GGA-PBEsol predicts that the band of the Si-H stretch of SiH bonded to three Si (one mode per cell) at the reacting site after the step SiH4(g) → SiH3* + H* (at neighbouring atoms of two dimers in one row (bare Si and bare Ge)) on bare Si(001)-2×1 (2.4 nm² supercell) (remark: the product may have lower forms) has a harmonic vibrational frequency of 2078 cm^-1.